{"compound": "Nb2WB2", "space_group": "P4/mbm", "method": "r²SCAN", "number of 4d electrons per niobium atom in filled states": 4.1, "centroid of the occupied Nb 4d PDOS (EF = 0) [eV]": -3.32, "number of 5d electrons per tungsten atom in filled states": 4.8, "centroid of the occupied W 5d PDOS (EF = 0) [eV]": -2.92, "number of 2p electrons per boron atom in filled states": 2.5, "centroid of the occupied B 2p PDOS (EF = 0) [eV]": -3.93}
{"compound": "AgCuNi2F8", "space_group": "Cmmm", "method": "HSE06", "calculated minimum direct band gap [eV]": 0.95}